crystal & symmetry & case & method & remark & result \\
\hline
Ni3Sn-type Ti3In & - & Zr_Ti, site fraction 1/18 & PBEsol & - & electronic density of states near the Fermi level (within about 0.4 eV) 1.235 states/eV per atom \\
NaLiTa2S4 & P-3m1 & neutral Ta-on-Na antisite, 72-atom cell & DD-RSH-CAM & - & calculated largest spacing between adjacent energy levels near the Fermi level 0.779 eV; calculated energy of the lowest unoccupied state relative to the highest occupied state 0.779 eV \\
Mg3Y3IrPt2 & P31m, #157 & Ir_i⁰, 27-atom simulation cell, with respect to the elemental phases & PBEsol & - & ΔEf 1.8 eV \\
Zr2NiGe2 & C2/m, #12 & (001)-oriented surface, t_film = 8.5 Å & PBEsol & - & vacuum work function 3.8 eV \\
CsCrTe2 & C2/m, #12 & - & MACE-MPA-0 (machine-learned potential) & - & Voigt–Reuss–Hill shear modulus 20.22 GPa; VRH Young's modulus 50.71 GPa; νH 0.254; polycrystalline longitudinal sound velocity 3.360 km/s; polycrystalline transverse sound velocity 1.929 km/s; θD from elastic constants 197.6 K \\
Cd12Zn4S4AsSe11 & P3m1, #156 & - & r²SCAN+D4 & doubtful: the moment doesn't fit the electron count, so bands are partly filled on this k-mesh & largest local magnetic moment (spin contribution) 0.264 Bohr magnetons \\
Zr6IrSb2 & P31m & - & HISS & - & electronic density of states near the Fermi level (within about 0.4 eV) 0.509 states/eV per atom \\
B2 GdCu & - & (110)-oriented surface, t_film = 12.2 Å & HSEsol & doubtful: it includes the strain energy of another functional's geometry & specific surface energy 1.1 J m⁻² \\
Pd6Ge2As & P-62m, #189 & - & PET-OMat-S (machine-learned potential) & - & bulk modulus K 147 GPa \\
TaFeTe2 & P3m1, #156 & sheet, 3-layer-thick film & optB86b-vdW & - & magnetic moment 0.2 μB per atom \\
Zn2VFe3O8 & R-3m, #166 & - & BEEF-vdW & doubtful & electronic density of states near the Fermi level (within about 0.4 eV) 0.477 states/eV per atom; spin polarization near the Fermi level -78.42 %; largest local magnetic moment (spin contribution) 3.856 Bohr magnetons \\
Hf4NbC2N3 & I4mm, #107 & V_C⁰ (next to 2 Hf and 4 Nb), 50-atom simulation cell, with respect to the elemental phases & MS-B86bl & doubtful: it includes the strain energy of another functional's geometry & ΔEf 0.7 eV \\
Hf2ZrC3 & P-1 & Sc substituting for Zr, 1 in 4 & vdW-DF2 & - & electronic density of states near the Fermi level (within about 0.4 eV) 0.185 states/eV per atom \\
TaPt & Pmma, #51 & (001)-oriented surface, t_film = 14.9 Å & PBEsol & - & vacuum work function 4.2 eV \\
CaNbB4 & P6/mmm & - & SOGGA & doubtful: it includes the strain energy of another functional's geometry & formation energy from the elements -0.6 eV atom⁻¹ \\
InSnSb & P6_3mc, #186 & (11-20)-oriented surface, t_film = 8.5 Å & HISS & doubtful: it includes the strain energy of another functional's geometry & specific surface energy 0.4 J m⁻² \\